HfZrO4 (space group P21), Hf on Zr's site, in the growth that favours it most; r²SCAN with HSE06 band edges (remark: further charges may be stable); defect formation energy E^f for a mid-gap Fermi level: 0.01 eV
Ba2LaO6Sb (space group R-3, No. 148), manganese substituting for antimony (Mn_{Sb}), defect formation energy minimized over growth conditions; r²SCAN with HSE06 band edges; defect formation energy E^f for a mid-gap Fermi level: -0.14 eV